Task: estimate the SCAN result for Hf2PtNiSi2 (space group P21/m) (on the lattice of Ti2PtNiSi2).
Answer: density of states within about 0.4 eV of the Fermi energy 0.280 states/eV per atom

Q: What does PBEsol give for Na2AgI3 (space group P-3m1)?
A: The lowest Γ-point phonon frequency excluding acoustic modes (imaginary reported as negative) is 40.23 cm^-1.

Q: What does PBEsol give for Hg<sub>2</sub>PBr (space group #160) (with the lattice vectors of Hg<sub>2</sub>PCl)?
A: The ⟨d<sub>NN</sub>⟩ is 2.536 Å and the average distance from the Br site to its 4 nearest neighbors is 2.902 Å.

When CaH2 (orthorhombic, C29 type, Pnma) is measured, the formation enthalpy is -45.1 kcal/mol.
Q: What does PBE give for CaH2 (space group P42/mnm)?
A: The heat of formation is -0.45 eV atom⁻¹.

Task: estimate the PBEsol result for Gd<sub>2</sub>NClI<sub>2</sub> (space group #115).
Answer: volume per atom 25.8 A^3/atom

Q: What does WC give for ruthenium tantalum oxide (RuTaO<sub>4</sub>) (space group #65) (at 5 GPa)?
A: The density of states within about 0.2 eV of the Fermi energy is 0.648 states/eV per atom, the spin polarization near the Fermi level is -33.82 % and the maximum local spin moment is 0.297 μB.

Q: What does PBE give for A15 Nb<sub>3</sub>Si?
A: The density of states within about 0.2 eV of the Fermi energy is 1.348 states/eV per atom.

Q: What does PBE+D3(BJ) give for Sn4S5Se3 (space group Cm) (Cm order with 50% unlike pairs)?
A: The heat of formation is -0.46 eV atom⁻¹.